Computed values

Compound & System & Method & Remark & ΔE_tot w.r.t. AbA BcB stacking [meV per unit cell] & van der Waals gap (distance between facing atomic planes) [angstrom] \\
\hline
MoSSe homobilayer stacked AbA AbA, atomic sequence Se-Mo-S-S-Mo-Se from the bottom & biaxial strain of -4%, stacking sequence read from the bottom up, capital letters denote anions & optB86b-vdW & not checked against measurements; sensitive to the choice of valence shells & 64.68 & 3.633 \\